Within r2SCAN+rVV10, cubic MgPo in F-43m is found to have a formation energy of -0.73 eV/atom.
Within r2SCAN+rVV10, rhombohedral Ca<sub>4</sub>P<sub>3</sub>Rb in R-3m is found to have a formation energy of -1.08 eV/atom.
Within r²SCAN, monoclinic GeNaS<sub>4</sub>Sm in P2<sub>1</sub> is found to have a formation energy of -1.39 eV/atom.
Within r²SCAN, tetragonal CaP<sub>2</sub>Re<sub>2</sub> in I4/mmm is found to have a formation energy of -0.57 eV/atom.
cubic AuLiPdZn in F-43m was studied in r²SCAN, where its formation energy equals -0.50 eV/atom.
Within r2SCAN+rVV10, tetragonal Br<sub>3</sub>K in I4/mcm is found to have a formation energy of -0.98 eV/atom.
YPt2B in P6222 was studied in r²SCAN, where its formation energy equals -1.10 eV/atom.
rhombohedral AlAu<sub>7</sub>Cu<sub>2</sub>O<sub>2</sub>Pt in R3m was studied in r2SCAN+rVV10, where its formation energy equals -0.70 eV/atom.
tetragonal GeNaNi in P4/nmm was studied in r²SCAN, where its formation energy equals -0.23 eV/atom.
trigonal F<sub>6</sub>Li<sub>2</sub>Si in P-3m1 was studied in r²SCAN, where its formation energy equals -3.28 eV/atom. As measured, F6Li2Si (P321) has a formation enthalpy of -704.4 kcal/mol, or -3.394 eV/atom (298 K).
Within r²SCAN, orthorhombic PbS<sub>3</sub>Ti in Pnma is found to have a formation energy of -1.15 eV/atom.
Within r²SCAN, orthorhombic Cu<sub>2</sub>GeS<sub>3</sub> in Cmc2<sub>1</sub> is found to have a formation energy of -0.40 eV/atom. Experiment gives Cu2GeS3 (Cc) a formation enthalpy of -213.7 kJ/mol (298 K, EMF).